Computed values

Crystal; Case; Theory; Remark; Energy of the quartet relative to the doublet [kJ/mol]
gaseous Mn(CO)4; -; PBE0-D3(BJ); a ground state's spin is unsure; 27.7
gaseous Ir((CH3)3CNH)F5; -; ωB97M-V//ωB97X-D3(BJ); "spin-contaminated; strong spin-orbit coupling is left out"; 15.2
gaseous Co(dmae)2; dmae: 2-dimethylaminoethoxo; ωB97M-V//PBE0-D3(BJ); -; 21.4
gaseous TaMe2; -; ωB97M-V//PBE0-D3(BJ); a ground state's spin is unsure; 18.4